| Compound | System | Method | Average S–host bond length in the topmost atomic layer [angstrom] | ⟨d(S–host)⟩ for S in atomic layer 2 [angstrom] | Average bond length between S in the third atomic layer and its host neighbors [angstrom] | Mean S–host nearest-neighbor distance in the fourth atomic layer [angstrom] | Average S–host bond length for S in the sixth atomic layer [angstrom] |
|---|---|---|---|---|---|---|---|
| clean GaP(110) | neutral S atom on P's site, 1.25 nm² cell | r²SCAN+rVV10 | 2.37 | 2.43 | 2.46 | 2.45 | 2.44 |